HgMg2SSe2 (No. 156) by Hartree-Fock → atomic volume 27.2 A^3/atom
NbWNiAl3 (No. 160) by r²SCAN → atomic volume 14.2 A^3/atom
HgZnSeTe (R3m) by PBEsol+D3(BJ) → atomic volume 28.4 A^3/atom
KIrSe2 (No. 160) by TM → atomic volume 22.7 A^3/atom